First-principles data

low-density a-InGaZnO4 model with ρ = 5.24 g·cm⁻³, O atom (bonded to 1 Ga and 2 Zn; 3.22 Å from the defect) at an O vacancy holding one H (charge -1; as H on metal; the missing O was bonded to 1 In, 1 Ga and 1 Zn; nearest metals In at 1.5 Å, Ga at 1.7 Å, Zn at 1.9 Å, Zn at 3.4 Å and Zn at 3.4 Å) by HSE06 on r2SCAN geometries (remark: such values missed their lab check; a learned potential made the glass; metals trap two of the electrons, and in HSE06 such forms are almost never as stable as charge +1) => ¹⁷O quadrupole coupling C_Q (eQV_zz/h) 4.12 MHz